Crystal  Functional  Remark  ΦBn [eV]  ΦBp [eV]
Mo3S4 on 4H-SiC(0001)  r2SCAN with HSE06 band edges  this method failed its lab check  0.74  2.39
interface between NbO and c-BN (001)  r2SCAN with HSE06 band edges  this method failed its lab check  4.42  1.36